{"compound": "tetragonal CuIn₂MnTe₄", "space_group": "I4̄2m", "method": "r2SCAN+rVV10", "single-axis rms displacement u_rms (Cu, 298 K) [Å]": 0.163, "single-axis rms displacement u_rms (Mn, 298 K) [Å]": 0.158, "single-axis rms displacement u_rms (In, 298 K) [Å]": 0.166, "single-axis rms displacement u_rms (Te, 298 K) [Å]": 0.157}
{"compound": "trigonal CaO₆SiTe", "space_group": "P312", "method": "r²SCAN", "single-axis rms displacement u_rms (Ca, 298 K) [Å]": 0.079, "single-axis rms displacement u_rms (Si, 298 K) [Å]": 0.063, "single-axis rms displacement u_rms (Te, 298 K) [Å]": 0.056, "single-axis rms displacement u_rms (O, 298 K) [Å]": 0.074}